Simulation summary

Formula & Space group & System & Functional & Remark & Result \\
\hline
Ag3BiO3 & R3c & - & MACE-MPA-0 (machine-learned potential) & without LO-TO splitting & highest zone-center phonon 481 cm⁻¹ \\
trigonal InGaAlP$_{3}$ & P3m1 & +3.6% shear strain between [1-100] and [0001] & GLLB-SC & - & electron effective mass 0.14 electron masses \\